Computed values

Crystal; System; Method; Remark; Reaction enthalpy at 298 K [eV]
reaction Al(N(CH3)2)3(g) + IrF6(g) + 3/2 H2(g) → IrAl(s) + 3 CH3NCH2(g) + 6 HF(g); -; CCSD(T) with measured sublimation enthalpies and rev-vdW-DF2's formation energy of the solid; -; -5.66
reaction Ru(dmbd)(CO)3(g) + 17 O3(g) → Ru(s) + 6 CO2(g) + 3 CO(g) + 17 O2(g) + 5 H2O(g); dmbd: 2,3-dimethylbutadiene; ωB97M-V with measured sublimation enthalpies; this method missed its lab check; -67.48
reaction MoCl5(g) + 5 Zn(C2H5)2(g) → Mo(s) + 5 Zn(C2H5)Cl(g) + 5 C2H4(g) + 5/2 H2(g); -; ωB97M-V with measured sublimation enthalpies; this method missed its lab check; -2.43
reaction Al(C2H5)3(g) + Rh(CH2CHCH2)(CO)2(g) → RhAl(s) + CH3CHCH2(g) + 3 C2H4(g) + 2 CO(g) + H2(g); -; ωB97M-V with measured sublimation enthalpies and rev-vdW-DF2's formation energy of the solid; this method missed its lab check; -0.06
reaction 3 RhF6(g) + 17 SiH3Cl(g) → Rh3Si4(s) + 9/2 SiF4(g) + 17/2 SiCl2(g) + 51/2 H2(g); -; ωB97M-V with measured sublimation enthalpies and rev-vdW-DF2's formation energy of the solid; this method missed its lab check; -49.54
reaction Ru(CO)5(gas) + 6 Al(C2H5)3(gas) ⟶ RuAl6(solid) + 9 C2H4(gas) + 9 C2H6(gas) + 5 CO(gas); -; ωB97M-V with measured sublimation enthalpies and rev-vdW-DF2's formation energy of the solid; this method missed its lab check; 1.10
deposition of Rh(s) from RhF6(g) and 3/2 CH3OH(g), releasing 3/2 CO(g) and 6 HF(g); -; ωB97M-V with measured sublimation enthalpies; this method missed its lab check; -8.99
reaction Ir(EtCp)(chd)(g) + 29/2 O2(g) → Ir(s) + 13 CO2(g) + 11/2 H2(g) + 3 H2O(g); chd: 1,3-cyclohexadiene; CCSD(T) with measured sublimation enthalpies; -; -62.73
reaction Co(acac)2(g) + 2 SiH4(g) → CoSi2(s) + 2 CH2CCHCCH(g) + 3 H2(g) + 4 H2O(g); acac: acetylacetonate; ωB97M-V with measured sublimation enthalpies and rev-vdW-DF2's formation energy of the solid; this method missed its lab check; 5.35
reaction Ni(dmap)2(g) + 6 SiH2Cl2(g) → NiSi2(s) + 2 CH3N(CH3)CH2C(CH3)O(g) + 4 SiHCl3(g) + 5 H2(g); dmap: 1-dimethylamino-2-propoxide; ωB97M-V with measured sublimation enthalpies and rev-vdW-DF2's formation energy of the solid; this method missed its lab check; -0.85
reaction Mo(CO)6(gas) + 4 SiH3Cl(gas) ⟶ MoSi2(solid) + 2 SiCl2(gas) + 6 CO(gas) + 6 H2(gas); -; ωB97M-V with measured sublimation enthalpies and rev-vdW-DF2's formation energy of the solid; this method missed its lab check; 3.20
reaction [RuCl2(CO)3]2(g) + 8 SiHCl3(g) → Ru2Si3(s) + 5 SiCl4(g) + 6 CO(g) + 8 HCl(g); -; ωB97M-V with measured sublimation enthalpies and rev-vdW-DF2's formation energy of the solid; this method missed its lab check; 3.54
reaction TiBr4(g) + Si2Cl6(g) + 5 H2(g) → TiSi2(s) + 4 HBr(g) + 6 HCl(g); -; ωB97M(2) with measured sublimation enthalpies and rev-vdW-DF2's formation energy of the solid; the same calculation in ωB97M-V missed its lab check; 6.89
reaction Ni(PF3)4(g) + 2 SiH3Cl(g) → NiSi(s) + 4 PF3(g) + SiCl2(g) + 3 H2(g); -; ωB97M-V with measured sublimation enthalpies and rev-vdW-DF2's formation energy of the solid; this method missed its lab check; 1.22
reaction Sc(acac)3(g) + 6 Al(C2H5)3(g) → Al3Sc(s) + 3 Al(C2H5)2(acac)(g) + 12 C2H4(g) + 6 H2(g); acac: acetylacetonate; ωB97M-V with measured sublimation enthalpies and rev-vdW-DF2's formation energy of the solid; this method missed its lab check; 7.82
reaction Ti(C6H6)2(g) + 1/2 [AlI3]2(g) + 3/2 H2(g) → TiAl(s) + 2 C6H6(g) + 3 HI(g); -; CCSD(T) with measured sublimation enthalpies and rev-vdW-DF2's formation energy of the solid; -; 2.75